wurtzite InAs in P63mc, -3% biaxial strain in the (0001) plane | DFT-r2SCAN | strain energy Es 21.28 meV per atom | mean biaxial stress (tension positive) -4.142 GPa
Ga2SiTe in I-42d, -2% uniaxial strain along [001] | DFT-r2SCAN | strain energy Es 2.219 meV per atom | stress along the uniaxial loading direction (positive for tension) -1.354 GPa